[transition-state theory on rev-vdW-DF2//r²SCAN+rVV10 (no better than guessing on published processes)] adsorbate-free TiN(100) paired with non-crystalline SiO2 bearing 4.1 OH per square nanometre, initial uptake of (cyclopentadienyl)tris(dimethylamido)hafnium with no inhibitor, gas-phase precursor at a pressure of 10 Pa (remark: this method missed its lab check on sticking probabilities; first steps on ideal surfaces, not a film's selectivity; one patch of a glass that a learned potential made; the limits are for a further step that takes 1 s or no time; the slab has a lower form; this approach missed its lab check on selectivity; uptake on TiN(100) may be too high): lower-bound log₁₀ uptake-rate ratio, TiN(100)/SiO2, at 250 °C = -6.7, lower-bound log₁₀ uptake-rate ratio, TiN(100)/SiO2, at 350 °C = -9.4, upper estimate of the log10 relative uptake rate, TiN (100) versus SiO2, at 250 °C = -4.1, upper estimate of the log10 relative uptake rate, TiN (100) versus SiO2, at 350 °C = -5.1